Calculated properties

Within r2SCAN + Boltzmann transport with a constant mean free path, ZrCuSi (Pnma) (r2SCAN structure, axes b < a < c) (remark: this method missed its lab check) is found to have an initial slope dρ_H/dB of the ordinary Hall resistivity for B ∥ a at 295 K (negative if electron-like) of 3.46 ×10⁻¹⁰ m³/C, a weak-field ordinary Hall coefficient at 295 K with the magnetic field along the b axis of 3.90 ×10⁻¹⁰ m³/C, a low-field ordinary RH (295 K, H ∥ c) of 1.17 ×10⁻¹⁰ m³/C and a low-field ordinary Hall constant at 295 K, averaged over field directions (positive if hole-like) of 2.84 ×10⁻¹⁰ m³/C. Within r2SCAN on PBEsol geometries, atomic site-swapping disorder in tantalum disilicide (P6_222, #180) (long-range order parameter 0.90, where 1 is ordered and 0 random) is found to have an approx. Ta share of PDOS(EF) of 81 % and an approx. Si share of PDOS(EF) of 19 %. Within optB88-vdW//rev-vdW-DF2, the decomposition of adsorbed Al(acac)I into adsorbed AlI and adsorbed acetylacetonate on CoAl(110) with Al/Co termination (acac: acetylacetonate) (remark: this method puts whole depositions too far uphill; a pose with a barely broken bond is lower) is found to have an energy of reaction with all species adsorbed separately of 0.82 eV. Within HSE06-D3(BJ)//r2SCAN+rVV10, the reaction SiHCl3(g) → SiHCl2* + Cl* (dissociative adsorption) at the two atoms of one dimer (bare Ge and bare Ge) on Cl/Ge(001)-(2×1), Cl-covered everywhere but the reaction site (2.56 nm² cell) (remark: r2SCAN+rVV10 missed its lab check on barriers) is found to have an activation energy from the adsorbed state of 0.70 eV, a TS energy vs. separated reactants of -0.12 eV, a ΔE‡_rev of 1.39 eV and an overall activation energy, largest rise from any state to a later one of 0.70 eV. The reaction Mo(NtBu)2(NMe2)2 → Mo(NtBu)(NMe2)2* + NtBu* (Mo(NtBu)2(NMe2)2 = bis(tert-butylimido)bis(dimethylamido)molybdenum) at a full inhibitor layer of butanethiol (bound by BuSH → C4H9S* + ½ H2; 5.9 per nm²), less one molecule per cell, on clean (110) surface of molybdenum (1.54 nm² cell, gas at 10 Pa) was studied in transition-state theory on rev-vdW-DF2//r2SCAN+rVV10 (remark: not checked against measurements; a surface atom is drawn up, over an unknown barrier; from a constrained structure, not a true saddle; its electronic state is in doubt; with estimated vibrations), where its log10 of the surface reaction rate constant relative to the adsorbed state, k in s⁻¹, T = 250 °C equals -54.9. the aqueous cleavage of the Si-O bond of Si(CH3)(OH)2-OSiH3 (a cluster model of a low-k organosilicate) by HCl (3 further explicit waters, etchant at 1 mol/L, its parts already together, associative path) was studied in DLPNO-CCSD(T)/CBS//B3LYP-D4 plus ωB97M-V/SMD solvation (remark: this method missed its lab check; the change with temperature is unreliable), where its log10 k (Eyring, per bond, k in s⁻¹, 80 °C, 1 M preassociated etchant) equals -1.4. Within HSE, W-substitutional Cu in freestanding ML 2H-WS2 (remark: a lower bound, as the guest's own compounds aren't counted; not checked against measurements) is found to have a formation energy of the neutral defect, W-rich, relative to face-centred cubic Cu of 6.19 eV and a formation energy of the neutral defect, S-rich, relative to face-centred cubic Cu of 3.45 eV. Within HSE, a Si dangling bond (backed by three Si, a model of the Pb1 centre) with added Cl near the interface of Si4O5N2 layer on Si(001) (1.1 Å into the Si from interface 2) (remark: one site in one model) is found to have a net spin magnetic moment in charge state 0 of 0.00 Bohr magnetons, a Cl–Si bond length, the shortest bond of the Cl atom, in charge state 0 of 2.057 angstrom and an IAO partial charge on Cl (charge state 0) of -0.23 e. Within r2SCAN+rVV10, a free-standing (110) slab of monoclinic (P21/c) Hf0.5Zr0.5O2 with 7 cation layers (Hf and Zr in alternate planes, bare) (remark: not checked against measurements) is found to have an effective coordination number in cation layer 1, counted from the surface with the higher vacuum level of 4.4, an effective coordination number in cation layer 2, counted from the surface with the higher vacuum level of 6.6, an effective coordination number in cation layer 3, counted from the surface with the higher vacuum level of 6.7, an effective coordination number in cation layer 4, counted from the surface with the higher vacuum level of 6.7, an effective coordination number in cation layer 5, counted from the surface with the higher vacuum level of 6.7 and an effective coordination number in cation layer 6, counted from the surface with the higher vacuum level of 6.5. Tris(dimethylamino)silane adsorbed on a full inhibitor layer of (dimethylamino)trimethylsilane (bound by SiMe3(NMe2) → SiC5H14N* + ½ H2; 1.9 per nm²) on bare Ru(0001) (1.57 nm² cell) was studied in r2SCAN+rVV10, where its shortest distance from the molecule's Si to an inhibitor's H equals 2.91 angstrom, its Δz of the precursor's Si from the undisturbed layer's top heavy atom, positive above it equals 2.2 angstrom and its total Bader charge of the adsorbed molecule equals 0.01 e. the reaction SiHCl2* → SiCl2* + H* on Co/Si-terminated CoSi2(110) was studied in r2SCAN+rVV10//rev-vdW-DF2 (remark: not checked against measurements), where its energy of reaction with all species adsorbed separately equals -0.03 eV. Within scalar-relativistic MP2, an isolated system of one neutral oxygen atom and one neutral tin atom (lowest electronic state found, relative to the separate atoms) (remark: not checked against measurements) is found to have a two-body interaction energy at 0.5 Å separation of 820.0 eV, a two-body interaction energy at 0.6 Å separation of 458.0 eV, a two-body interaction energy at 0.7 Å separation of 268.0 eV, a two-body interaction energy at 0.8 Å separation of 163.2 eV, a two-body interaction energy at 0.9 Å separation of 102.3 eV and a two-body interaction energy at 1 Å separation of 64.04 eV. Within optB88-vdW//rev-vdW-DF2, the reaction CHC(O)CHCO* → OCCHCO* + CH* on Co(0001) (remark: not checked against measurements) is found to have an energy of reaction with all species adsorbed separately of -0.33 eV. non-polar orthorhombic (Pbcn) HfO2 with Gd on 3.12% of the cation sites and Ta on 3.12% of the cation sites (stress-free, one quasi-random Hf30GdTaO64 cell) was studied in GGA-PBEsol (remark: not checked against measurements), where its relative energy with respect to the ferroelectric Pca2_1 phase equals 59.0 meV per formula unit. Within RPBE, O* on clean Cu(111) (coverage 1.14 per nm²) (remark: the same calculation in r2SCAN+rVV10 missed its lab check) is found to have an adsorption energy E_ads (negative = exothermic) of -4.29 eV and an adsorption energy relative to ½ O2 of -1.39 eV. Within ωB97M-V//ωB97X-D3(BJ), the reaction C2HF5(g) → CHF2CF2(g) + F(g) (parent molecule: pentafluoroethane) (remark: not checked against measurements) is found to have a BDE(0 K) of 5.40 eV. An O atom (bonded to 3 Zn at 1.81 to 1.91 Å) in a-Ga-Zn-O (cation ratio Ga:Zn = 2:1) (defect-free, quenched sample 2) was studied in HSE06 on r2SCAN geometries (remark: such values missed their lab check; a learned potential made the glass), where its ¹⁷O NMR quadrupolar coupling parameter C_Q equals 5.37 MHz. Within r²SCAN, an In atom (bonded to 5 O; 2.69 Å from the defect) at interstitial H (charge +1; as a hydroxyl; nearest metals In at 2.5 Å, In at 2.5 Å, In at 2.7 Å, In at 2.8 Å and In at 2.9 Å) in In2O3 (amorphous) (remark: not checked against measurements; a learned potential made the glass; without the cell's charged background, about 0.2 eV higher per unit of positive charge; with the core hole its sign may differ) is found to have an initial-state In 1s core-level binding energy shift relative to the In average in the defect-free film of 0.20 eV and an initial-state contribution to the In 1s binding energy shift, referenced to the same atom with no defect present of 0.27 eV. bromine adatom on the clean TiN (100) surface (coverage 0.86 per nm²) was studied in r2SCAN+rVV10 (remark: this method missed its lab check), where its adsorption energy E_ads (negative = exothermic) equals -3.78 eV and its adsorption energy relative to ½ Br2 equals -2.61 eV. Within RPBE//rev-vdW-DF2, Al(CH3)3(ads) → Al(CH3)2(ads) + CH3(ads) on Al3Sc(111) (Al/Sc termination, Al precoverage 16.4 nm⁻²) (1.16 nm² cell) (remark: the surface itself rearranges; only an estimate, as no saddle converged; the top lies below the separated reactants or products) is found to have a TS energy vs. gas-phase reactant of -0.52 eV and a change in transition-state energy from the clean surface, with both energies relative to the gas of -0.62 eV. An N atom (in N2, which has no bond to the surface; bonded to N; one of 2 alike) of reacted N2O (split into N2 (with no bond to the surface) and O (on Si)) on Si(100)-(2×1):H,OH with one of each on every dimer and all OH along the same edge of the row (coverage 0.85 per nm²) was studied in r2SCAN ΔSCF on r2SCAN+rVV10 geometries (remark: not checked against measurements; other products may be lower), where its N 1s BE shift due to initial-state effects (reference: N attached to one N in an isolated N2O molecule) equals 0.41 eV. (B, Gd)-codoped w-AlN with B on 12.5% and Gd on 12.5% of cation sites (stress-free, one quasi-random Al36B6Gd6N48 cell, single domain) was studied in r2SCAN+rVV10 (remark: not checked against measurements), where its elastic constant C11 equals 288 GPa, its elastic constant C12 equals 126 GPa, its elastic constant C13 equals 121 GPa, its elastic constant C33 equals 289 GPa and its elastic constant C44 equals 84 GPa. ClF3 adsorbed on the hydroxylated anatase TiO2 (001) surface (4.7 terminal OH nm⁻²) (coverage 0.78 per nm², intact) was studied in rev-vdW-DF2//r2SCAN+rVV10 (remark: not checked against measurements; partly dissociated, with a bond stretched by over 18%; the real surface's reconstruction is left out), where its adsorption energy E_ads (negative = exothermic) equals -0.89 eV. Within r²SCAN, ZnO in the wurtzite structure ((0001) film at +3% biaxial strain, lowest unconstrained path found for polarization reversal in 48 formula units) (remark: not checked against measurements) is found to have a ΔEsw (switching barrier) of 48.4 meV per formula unit. An O atom (bonded to 4 Al at 1.80 to 2.25 Å; 4.6 Å from the defect's centre; 1.3 Å into the amorphous Al2O3 from the interface) at an O vacancy (charge 0; 0.5 Å into the amorphous SiO2 from the interface) in a stack of a-Al2O3/a-SiO2 stack was studied in r2SCAN ΔSCF on HSE06 geometries (remark: atoms' shifts narrowly missed their lab check; one small model of the interface), where its O 1s chemical shift relative to the same atom in the absence of the defect equals 0.10 eV. Within HSE06 (partly with r2SCAN force constants) + T-matrix and Boltzmann transport, C on Ga's site in zinc-blende GaAs (F-43m) (charge +1, no free-carrier scattering) (remark: the same calculation in r2SCAN missed its lab check on dopants that give free carriers; the defect's scattering is probably a little low) is found to have a defect concentration nd that lowers κL by 10% at room temperature of 1.8e+19 cm⁻³ and a defect concentration nd that lowers κL by 50% at room temperature of 3.3e+20 cm⁻³. Within GGA-PBEsol, (Li, Ti)-codoped w-GaN with Li on 4.17% and Ti on 8.33% of cation sites (stress-free, one quasi-random Ga42Ti4Li2N48 cell, single domain) (remark: the same calculation in r2SCAN+rVV10 missed its lab check) is found to have a piezoelectric strain coefficient d33 of 3.4 pm/V, a piezoelectric strain coefficient d31 of -1.7 pm/V, a piezoelectric strain coefficient d15 of -3.1 pm/V and a film piezoelectric modulus d33,f under substrate clamping, along c of 2.41 pm/V. Ga on Mg's site in MgO (Fm-3m) was studied in HSE (remark: a lower state may be missing; the host's gap may be too narrow; this method missed its lab check), where its (+/-) CTL above the VBM equals 5.68 eV and its (+/-) CTL below the CBM equals 0.85 eV. the gas-phase reaction Mo(CO)5(SMe2) → Mo(CO)4(SMe2) + CO was studied in ωB97M(2)//PBE0-D3(BJ) (remark: this method missed its lab check), where its DH_298 (bond dissociation enthalpy) equals 155.0 kJ mol⁻¹. Hf0.5Zr0.5O2:Y,W (12.5 and 6.25 cat%, respectively) in the monoclinic P21/c phase (stress-free, one quasi-random Hf13Zr13Y4W2O64 cell) was studied in r2SCAN+rVV10 (remark: not checked against measurements), where its computed electronic band gap (counting any defect levels) equals 2.81 eV. An O atom (bonded to 2 In and 2 Zn; 3.34 Å from the defect) at an O vacancy (charge +2; the missing O was bonded to 1 In, 1 Ga and 1 Zn; nearest metals In at 1.7 Å, Zn at 2.1 Å, Zn at 3.0 Å, Ga at 3.1 Å and Ga at 3.4 Å) in InGaZnO4 (amorphous) was studied in r²SCAN (remark: such values missed their lab check; a learned potential made the glass; includes a lasting rearrangement of the glass), where its ¹⁷O NMR quadrupolar coupling parameter C_Q equals 3.21 MHz and its EFG asymmetry parameter η equals 0.80. Within HSE06-D3(BJ)//r2SCAN+rVV10 with a CCSD(T) cluster correction, the reaction H2(g) + Cl* → H* + HCl(g) (exchange with a surface group; the two bonds swap partners) at a surface Ge atom next to Si on chlorine-terminated Si(001)-2×1 surface (2.36 nm² cell) (remark: not checked against measurements; other bonds change too) is found to have an activation energy from the adsorbed state of 1.96 eV, a TS energy vs. separated reactants of 1.91 eV and a reverse reaction barrier relative to the adsorbed product state of 1.60 eV.